Calculated properties

[harmonic transition-state theory on r2SCAN+rVV10//rev-vdW-DF2] elementary step cyclo[C(C(CH₂)₂)CCHC(CH₃)CHCH]* + O* -> cyclo[C(C(CH)(CH₂))CCHC(CH₃)CHCH]* + OH* on the Ru(101̄5) surface (remark: the same calculation in rev-vdW-DF2 missed its lab check on barriers): log10 of the forward rate constant in site⁻¹ s⁻¹ at 200 °C and unit coverages = -1.2, log10 of the forward rate constant in site⁻¹ s⁻¹ at 300 °C and unit coverages = 1.3, log10 of the forward rate constant in site⁻¹ s⁻¹ at 400 °C and unit coverages = 3.1, log₁₀(k_−1/s⁻¹), reverse step, per site with θ = 1 for each reacting adsorbate, T = 300 °C = 1.1
[harmonic transition-state theory on r2SCAN+rVV10//rev-vdW-DF2] the reaction CH3C(CH3)O* → CH3C(CH2)O* + H* on Mo(110) (remark: the same calculation in rev-vdW-DF2 missed its lab check on barriers): log10 of the forward rate constant in s⁻¹ at 200 °C = 9.6, log10 of the forward rate constant in s⁻¹ at 300 °C = 10.2, log10 of the forward rate constant in s⁻¹ at 400 °C = 10.6, log₁₀(k_−1/s⁻¹), reverse step, per site with θ = 1 for each reacting adsorbate, T = 300 °C = 3.1, base-10 logarithm of the reactive sticking coefficient at 300 °C = 0.0